DFT results

monoclinic HfO₂(1̄11) hydroxylated to 2.3 bridged and 2.3 terminal OH groups/nm², surface Hf atom (bonded to 6 O, and to N of the adsorbate; 1.8 Å below the adsorbate-free surface's top heavy atom; one of 2 alike) beside the adsorbed product of the step O-Hf(NMe2)3* + H2O → O-Hf(NMe2)2(OH)* + HNMe2 (earlier: Hf(NMe2)4 binds at O-H and loses NMe2 as HNMe2), surface concentration Γ = 0.76 nm⁻²; r2SCAN+rVV10 (remark: the product may have lower forms); shortest Hf–O bond 2.08 angstrom; longest Hf–O bond 2.28 angstrom; Hf(surface)-N(adsorbate) bond distance 2.37 angstrom